Computed values

With r2SCAN, we obtain for an In atom (bonded to 6 O; 3.98 Å from the defect) at an O vacancy (charge 0; the missing O was bonded to 2 In, 1 Ga and 1 Zn; nearest metals In at 2.0 Å, In at 2.1 Å, Ga at 2.4 Å, Zn at 2.4 Å and In at 3.2 Å) in amorphous form of InGaZnO₄ (remark: not checked against measurements; a learned potential made the glass; with the core hole its sign may differ) an initial-state chemical shift of the In 1s binding energy from its mean in the defect-free film of 0.09 eV and a ΔEB(In 1s, initial state) with respect to the same site in the defect-free cell of 0.02 eV.

Calculations on an In atom (bonded to 6 O; 3.36 Å from the defect) at an O vacancy (charge +2; the missing O was bonded to 3 In and 1 Ga; nearest metals In at 2.3 Å, In at 2.3 Å, Ga at 2.5 Å, In at 2.6 Å and In at 3.4 Å) in amorphous In-Ga-Zn-O (In:Ga:Zn = 5:1:3) with r2SCAN (remark: not checked against measurements; a learned potential made the glass; without the cell's charged background, about 0.2 eV higher per unit of positive charge; with the core hole its sign may differ) yield an initial-state chemical shift of the In 1s binding energy from its mean in the defect-free film of 0.07 eV and a ΔEB(In 1s, initial state) with respect to the same site in the defect-free cell of 0.00 eV.

With r2SCAN, we obtain for an In atom (bonded to 6 O; 2.77 Å from the defect) at interstitial H (charge -1; as H on metal; nearest metals Ga at 1.8 Å, In at 1.8 Å, Zn at 2.5 Å, In at 2.8 Å and Ga at 2.8 Å) in amorphous In-Ga-Zn-O (In:Ga:Zn = 4:2:3) (remark: not checked against measurements; a learned potential made the glass; usually not the lowest form at this charge; without the cell's charged background, about 0.2 eV higher per unit of positive charge; with the core hole its sign may differ) an initial-state chemical shift of the In 1s binding energy from its mean in the defect-free film of -0.17 eV and a ΔEB(In 1s, initial state) with respect to the same site in the defect-free cell of 0.07 eV.

Calculations on an In atom (bonded to 6 O; 3.58 Å from the defect) at an O vacancy holding two H (charge 0; as two H on metals; the missing O was bonded to 3 In and 1 Zn; nearest metals In at 2.1 Å, In at 2.1 Å, In at 2.1 Å, In at 3.3 Å and In at 3.8 Å) in amorphous In-Ga-Zn oxide (In:Ga:Zn = 4:1:1) with r2SCAN (remark: not checked against measurements; a learned potential made the glass; includes a lasting rearrangement of the glass; with the core hole its sign may differ) yield an initial-state chemical shift of the In 1s binding energy from its mean in the defect-free film of -0.24 eV and a ΔEB(In 1s, initial state) with respect to the same site in the defect-free cell of -0.10 eV.

Calculations on an In atom (neighbours O at 2.12, 2.13, 2.14, 2.22 and 2.37 Å; nearest metal Zn at 3.27 Å) in amorphous In-Ga-Zn-O (In:Ga:Zn = 1:1:4) (defect-free, quenched sample 3) with r2SCAN (remark: not checked against measurements; a learned potential made the glass) yield an initial-state chemical shift of the In 1s binding energy from its mean in the defect-free film of 0.35 eV.

Calculations on an In atom (bonded to 5 O and 1 H; to 6 O without the defect; 2.08 Å from the defect) at an O vacancy holding one H (charge -1; as H on metal; the missing O was bonded to 3 In; nearest metals In at 1.9 Å, In at 2.2 Å, In at 2.4 Å, In at 2.5 Å and Ga at 3.6 Å) in amorphous In-Ga-Zn-O (In:Ga:Zn = 5:1:6) with r2SCAN (remark: not checked against measurements; a learned potential made the glass; it may ionize in a larger cell; metals trap two of the electrons, and in HSE06 such forms are almost never as stable as charge +1; includes a lasting rearrangement of the glass; without the cell's charged background, about 0.2 eV higher per unit of positive charge; with the core hole its sign may differ) yield an initial-state chemical shift of the In 1s binding energy from its mean in the defect-free film of 0.07 eV and a ΔEB(In 1s, initial state) with respect to the same site in the defect-free cell of 0.36 eV.

With r2SCAN, we obtain for an In atom (bonded to 6 O; 3.49 Å from the defect) at an O vacancy (charge +2; the missing O was bonded to 2 Ga and 1 Zn; nearest metals Ga at 1.7 Å, Zn at 1.9 Å, Ga at 1.9 Å, Zn at 3.3 Å and In at 3.3 Å) in amorphous In-Ga-Zn oxide (In:Ga:Zn = 1:1:2) (remark: not checked against measurements; a learned potential made the glass; the structure isn't a minimum in HSE06; includes a lasting rearrangement of the glass; without the cell's charged background, about 0.2 eV higher per unit of positive charge; with the core hole its sign may differ) an initial-state chemical shift of the In 1s binding energy from its mean in the defect-free film of -0.23 eV and a ΔEB(In 1s, initial state) with respect to the same site in the defect-free cell of 0.05 eV.

Calculations on an In atom (bonded to 6 O; 3.85 Å from the defect) at interstitial H (charge -1; as H on metal; nearest metals Zn at 1.6 Å, In at 2.0 Å, In at 2.4 Å, Zn at 2.8 Å and Ga at 3.7 Å) in amorphous In-Ga-Zn-O (In:Ga:Zn = 2:1:1) with r2SCAN (remark: not checked against measurements; a learned potential made the glass; usually not the lowest form at this charge; includes a lasting rearrangement of the glass; without the cell's charged background, about 0.2 eV higher per unit of positive charge; with the core hole its sign may differ) yield an initial-state chemical shift of the In 1s binding energy from its mean in the defect-free film of 0.10 eV and a ΔEB(In 1s, initial state) with respect to the same site in the defect-free cell of -0.15 eV.

With r2SCAN, we obtain for an In atom (bonded to 5 O and 1 H; to 5 O without the defect; 2.10 Å from the defect) at an O vacancy holding two H (charge 0; as two H on metals; the missing O was bonded to 3 In and 1 Zn; nearest metals In at 2.1 Å, In at 2.2 Å, Zn at 2.3 Å, In at 3.1 Å and In at 3.2 Å) in amorphous In-Ga-Zn-O (In:Ga:Zn = 10:1:1) (remark: not checked against measurements; a learned potential made the glass; with the core hole its sign may differ) an initial-state chemical shift of the In 1s binding energy from its mean in the defect-free film of -0.08 eV and a ΔEB(In 1s, initial state) with respect to the same site in the defect-free cell of -0.01 eV.

With r2SCAN, we obtain for an In atom (neighbours O at 2.02, 2.08, 2.16 and 2.18 Å; H at 1.85 Å; nearest metal In at 3.17 Å; 1.85 Å from the defect) at an O vacancy holding one H (charge -1; as H on metal; the missing O was bonded to 3 In; nearest metals In at 1.5 Å, In at 2.1 Å, In at 2.4 Å, Zn at 2.4 Å and In at 3.6 Å) in amorphous InZnO_x (In/Zn = 2/1) (remark: not checked against measurements; a learned potential made the glass; it may ionize in a larger cell; metals trap two of the electrons, and in HSE06 such forms are almost never as stable as charge +1; includes a lasting rearrangement of the glass; without the cell's charged background, about 0.2 eV higher per unit of positive charge; with the core hole its sign may differ) an initial-state chemical shift of the In 1s binding energy from its mean in the defect-free film of 0.01 eV and a ΔEB(In 1s, initial state) with respect to the same site in the defect-free cell of 0.15 eV.

With r2SCAN, we obtain for an In atom (bonded to 5 O; to 6 O without the defect; 2.01 Å from the defect) at an O vacancy (charge 0; the missing O was bonded to 3 In; nearest metals In at 1.5 Å, In at 2.0 Å, In at 2.3 Å, In at 3.4 Å and In at 3.6 Å) in amorphous form of In₂O₃ (remark: not checked against measurements; a learned potential made the glass; it may ionize in a larger cell; with the core hole its sign may differ) an initial-state chemical shift of the In 1s binding energy from its mean in the defect-free film of 0.19 eV and a ΔEB(In 1s, initial state) with respect to the same site in the defect-free cell of 0.60 eV.

Calculations on an In atom (bonded to 5 O; to 6 O without the defect; 2.93 Å from the defect) at an O vacancy (charge 0; the missing O was bonded to 4 In; nearest metals In at 1.7 Å, In at 1.8 Å, In at 2.5 Å, Zn at 2.9 Å and In at 2.9 Å) in amorphous InZnO_x (In/Zn = 1/2) with r2SCAN (remark: not checked against measurements; a learned potential made the glass; includes a lasting rearrangement of the glass; with the core hole its sign may differ) yield an initial-state chemical shift of the In 1s binding energy from its mean in the defect-free film of -0.03 eV and a ΔEB(In 1s, initial state) with respect to the same site in the defect-free cell of -0.19 eV.

With r2SCAN, we obtain for an In atom (bonded to 5 O; 3.59 Å from the defect) at an O vacancy holding one H (charge +1; as H on metal; the missing O was bonded to 1 In, 1 Ga and 1 Zn; nearest metals Ga at 1.8 Å, Zn at 1.9 Å, In at 2.2 Å, In at 3.5 Å and Ga at 3.5 Å) in amorphous In-Ga-Zn-O (In:Ga:Zn = 2:1:2) (remark: not checked against measurements; a learned potential made the glass; without the cell's charged background, about 0.2 eV higher per unit of positive charge; with the core hole its sign may differ) an initial-state chemical shift of the In 1s binding energy from its mean in the defect-free film of 0.43 eV and a ΔEB(In 1s, initial state) with respect to the same site in the defect-free cell of 0.00 eV.

With r2SCAN, we obtain for an In atom (bonded to 5 O; 2.60 Å from the defect) at interstitial H (charge -1; as a hydroxyl; nearest metals Zn at 2.4 Å, Zn at 2.4 Å, Zn at 2.6 Å, In at 2.6 Å and In at 2.7 Å) in amorphous In-Ga-Zn-O (In:Ga:Zn = 3:1:2) (remark: not checked against measurements; a learned potential made the glass; it may ionize in a larger cell; metals trap two of the electrons, and in HSE06 such forms are almost never as stable as charge +1; without the cell's charged background, about 0.2 eV higher per unit of positive charge; with the core hole its sign may differ) an initial-state chemical shift of the In 1s binding energy from its mean in the defect-free film of 0.10 eV and a ΔEB(In 1s, initial state) with respect to the same site in the defect-free cell of 0.12 eV.